Ag2Cd3P10 (space group R3m), point defect Se_{P}, Wyckoff position 9b at (0.18, 0.82, 0.24) by r2SCAN with HSE06 band edges => ZPL (h⁺ capture at q = 0) 1.23 eV, d_FC (hole capture, initial charge state 0) 0.28 eV, mean phonon energy ħω for hole capture at q = 0 23 meV, Huang–Rhys factor (lower bound) for hole capture in the 0 charge state 12.4, crossing-point barrier for nonradiative multiphonon hole capture by the center in charge state 0 0.80 eV, peak emission energy E_em for hole capture at charge 0 (if radiative) 0.95 eV
Cu2B2SeS3 (space group C2), Ho on Cu's site by r2SCAN with HSE06 band edges (remark: further charges may be stable) => ZPL (h⁺ capture at q = +1) 1.49 eV, d_FC (hole capture, initial charge state +1) 0.80 eV, mean phonon energy ħω for hole capture at q = +1 28 meV, Huang–Rhys factor (lower bound) for hole capture in the +1 charge state 28.0, crossing-point barrier for nonradiative multiphonon hole capture by the center in charge state +1 0.15 eV, peak emission energy E_em for hole capture at charge +1 (if radiative) 0.69 eV
TiSn9O20 (space group C2/m), point defect H_{i} by r2SCAN with HSE06 band edges (remark: further charges may be stable) => ZPL (h⁺ capture at q = 0) 2.83 eV, d_FC (hole capture, initial charge state 0) 0.77 eV, mean phonon energy ħω for hole capture at q = 0 76 meV, Huang–Rhys factor (lower bound) for hole capture in the 0 charge state 10.0, crossing-point barrier for nonradiative multiphonon hole capture by the center in charge state 0 1.39 eV, peak emission energy E_em for hole capture at charge 0 (if radiative) 2.06 eV
Rb3Tl2I5 (space group C2/m), point defect Ba_{Rb}, lattice site 4i, frac. coords [0.2, 0, 0.8] by r2SCAN+rVV10 with HSE06 band edges (remark: further charges may be stable) => ZPL (h⁺ capture at q = 0) 3.14 eV, d_FC (hole capture, initial charge state 0) 1.00 eV, mean phonon energy ħω for hole capture at q = 0 6 meV, Huang–Rhys factor (lower bound) for hole capture in the 0 charge state 168.1, crossing-point barrier for nonradiative multiphonon hole capture by the center in charge state 0 1.16 eV, peak emission energy E_em for hole capture at charge 0 (if radiative) 2.15 eV